Computed values

According to PBEsol, a slab model of the (0001) surface of Fe₃Re (~10 Å thick ({0001} of the parent hexagonal lattice), outermost Fe replaced by Os) (remark: doubtful) has a mean nearest-neighbour distance of 2.468 Å, a vertical height h between the lowest and highest atoms of 8.297 Å and a substituent–host nearest-neighbor distance in the film of 2.522 Å.

At the HSE06@PBE level, the (010) facet of CaF₄Pb in P2₁/m, monoclinic (film 5.6 angstroms in thickness) shows a conduction band minimum below the vacuum level of 1.4 eV.

At the PBEsol level, the (100) facet of O₆Sr₂TiZr in I4/m, tetragonal (film 11.2 angstroms in thickness) shows a mean nearest-neighbour distance of 2.043 Å, a z_max − z_min of the slab's atomic positions of 10.40 Å and a minimum distance between any two atoms of 1.767 Å.

According to PBE, Ag substituting for Ti in rutile TiO2 in P42/mnm (1 in 16) has a total magnetic moment per cell of 1 μ_B and a largest single-site spin moment (m_max) of 0.314 μ_B.